Calculated properties

compound; space group; theory; remark; result
CuMn₂Te₄; Fd-3m; r2SCAN+rVV10; -; DOS at EF 0.39 per eV per atom
Na₂AcCrH₈; P-3m1; r2SCAN meta-GGA; -; "mean Bader charge on sodium atoms 0.83 e; mean Bader charge on actinium atoms 2.10 e; mean Bader charge on chromium atoms 1.16 e; mean Bader charge on hydrogen atoms -0.62 e"
Sr₃Al₂TiO₈; P-3m1; r2SCAN meta-GGA; -; VB1–VB2 splitting 0.29 eV
samarium metaphosphate; C222₁; r2SCAN meta-GGA; -; VB1–VB2 splitting 0.00 eV
Na3TbTm2Te6; C2/m; r2SCAN+rVV10; -; electron effective mass m* 0.45 m0
Mg₁₄MnVO₁₆; P4/mmm; r2SCAN meta-GGA; -; "mean atomic spin moment of manganese including its induced spin density 4.95 μ_B; mean atomic spin moment of vanadium including its induced spin density 2.96 μ_B"
La2Rh3; Fdd2; r2SCAN meta-GGA; -; "spectral position of the reflectivity minimum 400 nm; minimum reflectance of the dip 53 %"
AuSBr; P2₁/c; r2SCAN+rVV10; -; "in-plane electron mass 1.1 m0; electron density-of-states effective mass 3.8 m0; CB effective density of states at 300 K 1.9e+20 cm⁻³; E_CB2 − E_CB1 0.00 eV; hole effective mass 1.6 m0; mh* (∥ layers) 1.5 m0"
LaNi₂AsP; P4/nmm; r2SCAN meta-GGA; metallic, and in good metals electrons carry most of the heat; "ratio of bulk to shear moduli (K/G) 1.97; longitudinal wave velocity 5.48 km/s; transverse speed of sound 3.01 km/s; mean sound velocity vm 3.36 km/s; ΘD 395 K; κ_min 1.0 W/mK"
Rb₃CeY₂O₆; C2/m; r2SCAN+U shifted to the HSE06 gap; -; "long-wavelength refractive index 1.82; electronic part of the relative permittivity (εel) 3.32; refractive index n (λ = 589 nm) 1.86; long-wavelength Δn 0.057; birefringence Δn at 589 nm 0.051; direct absorption onset at α = 1 μm⁻¹ 2.85 eV"
CoRh₁₂Pt₃; P4/mmm; r2SCAN meta-GGA; -; heat of formation 0.0 eV atom⁻¹
YPd₅As; P4/mmm; r2SCAN meta-GGA; -; "ε″ (interband, 0.5 eV) 16; ε″ (interband, 0.75 eV) 17; ε″ (interband, 1 eV) 21; ε″ (interband, 1.25 eV) 31; ε″ (interband, 1.5 eV) 38; ε″ (interband, 2 eV) 29"
Mn₄Ni₁₅Sb; P4/mmm; r2SCAN meta-GGA; -; DOS at EF 0.48 per eV per atom
CdMnInBr₅; C2/c; r2SCAN+U+rVV10; -; "n(In 5p) per atom summed over filled states 0.8; n(Br 4p) per atom summed over filled states 5.6; VBM-referenced center of mass of the occupied Br 4p partial DOS -2.26 eV"
monazite europium phosphate; -; r2SCAN meta-GGA; -; net magnetic moment μ 1.0 μB/atom
CrRuZn; I4mm; r2SCAN meta-GGA; -; "mean Bader charge on chromium atoms 0.75 e; mean Bader charge on ruthenium atoms -0.76 e; mean Bader charge on zinc atoms 0.00 e"